Simulation summary

formula  space group  expt.  method  formation energy per atom [eV atom⁻¹]
UNiSb2  P4/nmm  -  r2SCAN+rVV10  -0.52
TaCu$_{3}$TeSe$_{2}$S  Cm, #8  -  DFT (r2SCAN)  -0.56
Na2PdF4  P21/c  -  r2SCAN+rVV10  -2.35
Y16BC7S8  P-1  -  hybrid DFT (HSE06)  -1.41
V$_{4}$SnO$_{12}$  P2/c, #13  -  hybrid DFT (HSE06)  -2.21
Mg15Ga  P-6m2  -  DFT (r2SCAN)  -0.01
VO2(B)  C2/m  VO2 (monoclinic, P21/c): formation enthalpy = -713.8 kJ/mol, or -2.466 eV/atom (298 K)  hybrid DFT (HSE06)  -2.59
Pd$_{7}$Np  Fm-3m, #225  -  DFT (r2SCAN)  -0.41